At the mBEEF level, a neutral Ir-on-V antisite (site 2 of 2) in V2Ru3Ir3 in P-6m2 (24-atom cell) shows a density of states within about 0.4 eV of the Fermi energy of 0.764 states/eV per atom. According to DFT-r2SCAN, a neutral Hf vacancy in HfPt7 in C2/m (32-atom cell) has a density of states within about 0.4 eV of the Fermi energy of 0.865 states/eV per atom. At the DFT-HSE06 level, La$_{2}$ScPt$_{2}$ in P4/mbm shows a density of states within about 0.4 eV of the Fermi energy of 0.826 states/eV per atom. According to DFT-r2SCAN, Zn on the Pt site (ZnPt) (site 1 of 3) in La$_{2}$Pt$_{4}$CuSi$_{3}$ in C222 (site fraction 1/12) has a density of states within about 0.4 eV of the Fermi energy of 0.440 states/eV per atom. At the rMS-RPBEl level, Ag on the Mg site (AgMg) in BaSrMgIn in F$\bar{4}$3m (site fraction 1/8) shows a density of states within about 0.4 eV of the Fermi energy of 0.785 states/eV per atom. At the vdW-DF-cx level, MoIr$_{2}$Rh in Cmcm shows a density of states within about 0.4 eV of the Fermi energy of 0.702 states/eV per atom. At the HSE12s level, Ti$_{3}$SiO in Cmcm shows a density of states within about 0.4 eV of the Fermi energy of 0.303 states/eV per atom. At the DFT-HSE06 level, Na on the Mo site (NaMo) (site 1 of 2) in MoN in P31c (site fraction 1/16) shows a density of states within about 0.4 eV of the Fermi energy of 0.268 states/eV per atom. According to DFT-PBEsol, Zn on the Mn site (ZnMn) in LaYMn$_{4}$Si$_{4}$ in P4/mmm (site fraction 1/12) has a density of states within about 0.4 eV of the Fermi energy of 0.644 states/eV per atom, a spin polarisation in the vicinity of the Fermi level of -11.58 %, a net magnetic moment of the simulation cell (spin only) of 18.66 μ_B and a maximum spin magnetic moment on a single atom of 2.045 μ_B. At the DFT-r2SCAN level, Cd on the Zn site (CdZn) in Zn$_{2}$Al$_{7}$ in P$\bar{3}$1m (site fraction 1/6) (remark: doubtful) shows a density of states within about 0.4 eV of the Fermi energy of 0.317 states/eV per atom. According to DFT-PBEsol, W substituting for Mo in Ti4MoC4N in R-3m (1 in 4) has a density of states within about 0.4 eV of the Fermi energy of 0.327 states/eV per atom. At the MS1 level, a neutral H interstitial defect ($\mathrm{H_{i}}$) in ordered Zr$_{0.75}$Ti$_{0.25}$N in I4/mmm (supercell of 32 atoms) shows a density of states within about 0.4 eV of the Fermi energy of 0.369 states/eV per atom. According to HSEsol, a neutral O interstitial ($\mathrm{O_{i}}$) in IrGaO$_{4}$ in I4$_{1}$md (supercell of 24 atoms) (remark: doubtful: the average over energy may be far from the value at the Fermi level itself, and can even change the other way) has a density of states within about 0.4 eV of the Fermi energy of 0.234 states/eV per atom. At the DFT-HSE06 level, a neutral O vacancy (next to 2 Mo and 1 Nb) in NbMoO4 in I-4m2 (30-atom cell) shows a density of states within about 0.4 eV of the Fermi energy of 0.179 states/eV per atom. According to DFT-HSE06, ZrRh$_{3}$Zn$_{2}$ in P$\bar{3}$m1 has a density of states within about 0.4 eV of the Fermi energy of 0.283 states/eV per atom. According to DFT-r2SCAN, Nb on the Zr site (NbZr) in ordered Hf$_{0.5}$Zr$_{0.5}$Ag in P4mm (10% Nb doping) has a density of states within about 0.4 eV of the Fermi energy of 0.500 states/eV per atom. According to r²SCAN+SOC, Bi substituting for Pb in Ti6Pb2O in P-3m1 (1 in 6) has a density of states within about 0.4 eV of the Fermi energy of 0.935 states/eV per atom. According to MS-B86bl, Sc$_{3}$GeN$_{2}$ in P6$_{3}$/mmc has a density of states within about 0.4 eV of the Fermi energy of 0.218 states/eV per atom. According to HSEsol, La$_{2}$AuIn$_{8}$ in P4/mmm has a density of states within about 0.4 eV of the Fermi energy of 0.344 states/eV per atom. At the DFT-r2SCAN level, neutral antisite Cu on the Al sublattice (CuAl) in CaCu$_{2}$Al in P6$_{3}$/mmc (supercell of 32 atoms) shows a density of states within about 0.4 eV of the Fermi energy of 0.424 states/eV per atom. At the rev-vdW-DF2 level, Al substituting for Sn in fluorite-type PtSn2 in Fm-3m (1 in 16) shows a density of states within about 0.4 eV of the Fermi energy of 0.339 states/eV per atom. According to DFT-PBEsol, Pt3Pd4Au in C2/m has a density of states within about 0.4 eV of the Fermi energy of 1.491 states/eV per atom. According to HSE03, a neutral Ga vacancy (4-fold site) in Ba2Ga3Al4Ge in P-4m2 (40-atom cell) has a density of states within about 0.4 eV of the Fermi energy of 0.256 states/eV per atom. At the MS-PBEl level, Pd6InSb in I4/mmm shows a density of states within about 0.4 eV of the Fermi energy of 0.512 states/eV per atom. According to DFT-r2SCAN, vanadium on the Ru site in RuB$_{2}$ in Pmmn (site fraction 1/8) has a density of states within about 0.4 eV of the Fermi energy of 0.190 states/eV per atom. At the vdW-DF-C09 level, Ti$_{4}$Al$_{3}$ in Cmmm shows a density of states within about 0.4 eV of the Fermi energy of 0.692 states/eV per atom. According to DFT-PBEsol, As on the O site ($\mathrm{As_{O}}$) in VOF$_{2}$ in P2$_{1}$/c (site fraction 1/8) has a density of states within about 0.4 eV of the Fermi energy of 0.373 states/eV per atom, a spin polarisation in the vicinity of the Fermi level of 86.64 %, a net magnetic moment of the simulation cell (spin only) of 11 μ_B and a maximum spin magnetic moment on a single atom of 1.359 μ_B. According to DFT-HSE06, Co on the Si site (CoSi) in HfWSi in Pnma (site fraction 1/8) has a density of states within about 0.4 eV of the Fermi energy of 0.305 states/eV per atom. At the DFT-HSE06 level, MoReSn$_{2}$S$_{8}$ in P1 shows a density of states within about 0.4 eV of the Fermi energy of 0.193 states/eV per atom. According to HISS, HfCrAlC in P-6m2 has a density of states within about 0.4 eV of the Fermi energy of 0.240 states/eV per atom, a spin polarisation in the vicinity of the Fermi level of -16.91 % and a maximum spin magnetic moment on a single atom of 2.489 μ_B. According to DFT-r2SCAN, Cu on the Ge site (CuGe) in MnGaGe in P4/nmm (site fraction 1/8) has a density of states within about 0.4 eV of the Fermi energy of 0.433 states/eV per atom, a spin polarisation in the vicinity of the Fermi level of -21.30 % and a maximum spin magnetic moment on a single atom of 3.511 μ_B. At the DFT-PBEsol level, Zr on the Sc site (ZrSc) (site 2 of 2) in LaYSc$_{6}$ in P$\bar{6}$m2 (8.33% Zr doping) shows a density of states within about 0.4 eV of the Fermi energy of 1.617 states/eV per atom.